{"formula": "Cs2PdSe2", "sg": "Immm", "case": "on the lattice of Cs2PdS2", "xc": "r2SCAN meta-GGA", "remark": "without LO-TO splitting", "highest Γ-point phonon frequency [cm⁻¹]": 247}
{"formula": "BeBa2N2", "sg": "I4/mmm, #139", "case": "+0.75% uniaxial strain parallel to [100]", "xc": "GGA-PBEsol", "remark": "without LO-TO splitting", "highest Γ-point phonon frequency [cm⁻¹]": 1177}
{"formula": "ZrW", "sg": "Fd-3m", "xc": "GGA-PBEsol", "remark": "without LO-TO splitting", "highest Γ-point phonon frequency [cm⁻¹]": 206}
{"formula": "AuCuAl2Se4", "sg": "I-4", "xc": "SevenNet-0 (machine-learned potential)", "remark": "without LO-TO splitting", "highest Γ-point phonon frequency [cm⁻¹]": 333}
{"formula": "ZnNbSc2", "sg": "P4/mmm, #123", "case": "biaxially strained by -3.6% in the (100) plane, cell otherwise fixed", "xc": "HSE06 hybrid DFT", "remark": "without LO-TO splitting", "highest Γ-point phonon frequency [cm⁻¹]": 258}
{"formula": "ordered NbGa0.5Al1.5", "sg": "R-3m, #166", "case": "at 6 GPa", "xc": "HSE06 hybrid DFT", "remark": "without LO-TO splitting", "highest Γ-point phonon frequency [cm⁻¹]": 569}
{"formula": "ordered Cs0.25Na0.25K0.5I", "sg": "P2/m, #10", "xc": "HISS", "remark": "without LO-TO splitting", "highest Γ-point phonon frequency [cm⁻¹]": 126}
{"formula": "GaAcSrO4", "sg": "I4mm, #107", "xc": "GGA-PBEsol", "remark": "without LO-TO splitting", "highest Γ-point phonon frequency [cm⁻¹]": 614}
{"formula": "ZnSb2", "sg": "I4122, #98", "case": "using the CdSb2 cell parameters", "xc": "r2SCAN meta-GGA", "remark": "without LO-TO splitting", "highest Γ-point phonon frequency [cm⁻¹]": 168}
{"formula": "NiCu2SiO4", "sg": "P2/m, #10", "case": "-1.6% uniaxial strain parallel to [001]", "xc": "HSE06 hybrid DFT", "remark": "without LO-TO splitting", "highest Γ-point phonon frequency [cm⁻¹]": 820}
{"formula": "PbIn2Br2I2", "sg": "C2/m, #12", "xc": "r2SCAN meta-GGA", "remark": "without LO-TO splitting", "highest Γ-point phonon frequency [cm⁻¹]": 116}
{"formula": "Al2SiO5", "sg": "Cmcm", "xc": "r2SCAN+D3(BJ)", "remark": "without LO-TO splitting", "highest Γ-point phonon frequency [cm⁻¹]": 1015}